Calculated properties

Q: What does PBEsol on HSE06 geometries give for a Ni-for-Hf substitution in zircon-type HfSiO4 (charge -1, spin 3/2, about Cs symmetry, nucleus: Si with 4 O at 1.62 Å, 2.82 Å from the atom with the most spin) (remark: the isotropic part lacks core polarization)?
A: The ²⁹Si isotropic hyperfine coupling constant is 4.71 MHz and the axial component b of the ²⁹Si hyperfine tensor (A∥ = a + 2b) is 0.57 MHz.

Task: estimate the r2SCAN on HSE06 geometries result for a pair made of a B-for-C substitution and an Al-for-Si substitution in 4H-SiC (4H polytype, charge +1, spin 1/2, on the hexagonal site of Si and the quasi-cubic site of C, about Cs symmetry, nucleus: Si with 4 C at 1.88 to 1.89 Å, 4.74 Å from the atom with the most spin, mean of 2 alike) (remark: this charge is never the stable one; probably depends on the cell's size; a mean over unlike nuclei or directions; rough, as it's sensitive to the k-mesh; the isotropic part lacks core polarization).
Answer: ²⁹Si isotropic hyperfine coupling constant 7.69 MHz and axial component b of the ²⁹Si hyperfine tensor (A∥ = a + 2b) -1.67 MHz

Task: estimate the r2SCAN on HSE06 geometries result for a pair made of Se at a substitutional site and Bi at a substitutional site in diamond cubic Si (charge 0, spin 1/2, about C3v symmetry, nucleus: Si with 4 Si at 2.36 to 2.37 Å, 5.81 Å from the atom with the most spin, mean of 6 alike) (remark: probably depends on the cell's size; the isotropic part lacks core polarization).
Answer: ²⁹Si isotropic hyperfine coupling constant -19.5 MHz and axial component b of the ²⁹Si hyperfine tensor (A∥ = a + 2b) -0.48 MHz

Q: What does DD-PBE0 on HSE06 geometries give for Mg on Si's site next to Ti on Si's site in beta-Si3N4 in P63/m (charge -1, spin 1/2, about C1 symmetry, nucleus: Si with 4 N at 1.73 to 1.74 Å, 3.33 Å from the atom with the most spin) (remark: the isotropic part lacks core polarization)?
A: The ²⁹Si isotropic hyperfine coupling constant is 3.36 MHz and the axial component b of the ²⁹Si hyperfine tensor (A∥ = a + 2b) is -0.59 MHz.